Computed values

* wurtzite ZnO [P63mc], interstitial O, charge +1, C1 symmetry, atom: the defect's O, with 1 O and 2 Zn as neighbours: r2SCAN meta-GGA (remark: a nearby empty level may soften the modes too much) single-atom (Einstein) wavenumber (stiffest axis, with all other atoms held) 733 cm-1, single-atom (Einstein) wavenumber (middle axis, with all other atoms held) 432 cm-1, single-atom (Einstein) wavenumber (softest axis, with all other atoms held) 156 cm-1
* pair of neutral Zr and Te atoms in vacuum, lowest-energy electronic state found: scalar-relativistic r2SCAN highest occupied orbital energy (2.4 Å apart) -4.35 eV
* low-density a-InGaZnO4 (ρ = 4.75 g/cm³), O atom (bonded to 3 In and 1 Ga; 2.87 Å from the defect) at interstitial H (charge +1; as a hydroxyl; nearest metals Zn at 2.5 Å, In at 2.6 Å, Zn at 2.6 Å, In at 2.8 Å and In at 3.0 Å): LAK on r2SCAN geometries (remark: such values missed their lab check; a learned potential made the glass; the sign means little, as η is near 1) quadrupole coupling C_Q of ¹⁷O 2.00 MHz
* the reaction CH3Br* → CH3* + Br* on N-terminated ε-TaN(10-11): RPBE//rev-vdW-DF2 activation barrier from the adsorbed reactant 0.15 eV, energy of the transition state relative to the gas-phase reactant -0.43 eV